Calculated properties

Formula & Space group & Case & Method & Remark & C$_Q$(¹²¹Sb) [MHz] & Nuclear quadrupole coupling asymmetry η & Voronoi spin population of the atom [electrons] & Spin-up minus spin-down p occupation in the atom's PAW sphere [electrons] & Atomic d spin population ρ$_d$ (PAW sphere) [electrons] \\
\hline
diamond cubic Si & Fd-3m & Sb on Si's site next to Te on Si's site, charge 0, spin 1/2, about C3v symmetry, nucleus: Sb with 3 Si at 2.54 Å and 1 Te at 3.25 Å, part of the defect, 4.05 Å from the atom with the most spin & HSE & the cell is far too small for this state & 218 & 0.00 & 0.009 & 0.001 & 0.001 \\